Calculated properties

## a-SiO$_{2}$ with 4.1 F/nm², ligand transfer F* + SiCl2(CH3)2 → Cl* + SiFCl(CH3)2, which hands Cl to a top Si atom (originally bonded to 3 O and 1 F), lateral cell area of 1.45 nm²
ωB97M-V//r²SCAN+rVV10 results
remark: r2SCAN+rVV10 missed its lab check on barriers; one patch of a glass that a learned potential made
reaction barrier with respect to the adsorbed reactant: 1.91 eV
ΔE$_{TS}$ (relative to the separated reactants): 1.32 eV
reverse reaction barrier with the products still adsorbed: 1.52 eV
maximum energy climb along the path through desorption, from any state to a later one: 1.91 eV

## Cl-terminated Si(111) with one Cl per top-layer Si atom, etch step (*Si)2SiCl2 → the surface without it + SiCl2(g) (SiCl2 leaving; once the site has reacted with 1 HCl), lateral cell area of 1.15 nm²
r²SCAN+rVV10 results
remark: this method missed its lab check on barriers; includes the strain of a crowded layer
kinetic barrier: 1.92 eV
reverse barrier from an intermediate: 0.25 eV
maximum energy climb along the path through desorption, from any state to a later one: 2.18 eV